First-principles data

We ran B2GP-PLYP-D3(BJ)//ωB97X-D3(BJ) on the gas-phase dissociative ionization e⁻ + VEt4 → VEt3⁺ (rearranged) + C2H5 + 2 e⁻ (remark: not checked against measurements; spin-contaminated) and found that its thermochemical threshold E$_{th}$(0 K) is 8.28 eV. We ran B2GP-PLYP-D3(BJ)//ωB97X-D3(BJ) on the gas-phase dissociative electron attachment e⁻ + W(CO)5(SMe2) → W(CO)4(SMe2)⁻ + CO (remark: not checked against measurements) and found that its thermochemical threshold E$_{th}$(0 K) is 0.50 eV.